monoclinic KWBr6 (Cm) by r²SCAN => theoretical band gap 0.31 eV
Ba24Sr11ZnO36 (Pm) by r2SCAN0 => theoretical band gap 4.58 eV
monoclinic GaHf6N3 (P21/m) by DFT-LDA => theoretical band gap 0.00 eV
monoclinic InGaTe3 (Cc) by HSE => theoretical band gap 1.37 eV
tetragonal Mg8HgCd23Se32 (P-42m) by HSEsol => theoretical band gap 1.87 eV
Er4AlS2 (Cmcm) by r²SCAN (remark: 4f levels left out) => theoretical band gap 0.00 eV
monoclinic Rb2Ca2Si3O9 (Pc) by HSE => theoretical band gap 5.86 eV
CaFe2O4-type BaLa2O4 by HSE => theoretical band gap 4.55 eV
monoclinic Zn2TeO5 (C2/c) by HSE => theoretical band gap 3.11 eV
Zn2SiS4 (I-42m) by DD-RSH-CAM with spin-orbit coupling => theoretical band gap 4.84 eV
monoclinic MgNiSi2O6 (C2/c) by r2SCAN+U => theoretical band gap 4.61 eV
SrScF5 (C2/c) by DD-r2SCANH with spin-orbit coupling => theoretical band gap 11.44 eV